Computed values

r2SCAN meta-GGA run on Ca₂MgO₆Os (P2₁/c, No. 14) finished: density = 5.67 g/cm³, energy above competing phases = -46 meV/atom, cohesive energy = 5.57 eV/atom, states at Fermi level = 0.34 per eV per atom
r2SCAN+rVV10 run on Cd₂Cl₆InK (Fm3̄m, No. 225) finished: density = 3.59 g/cm³, energy above competing phases = 64 meV/atom, cohesive energy = 2.89 eV/atom